First-principles data

Task: estimate the DFT-r2SCAN result for MgSiAsP [Cc, no. 9] (600 K).
Answer: lattice thermal conductivity along the a axis 8.2 W/m·K, κ_lat (b axis) 7.3 W/m·K and c-axis phonon thermal conductivity k_ph 7.9 W/m·K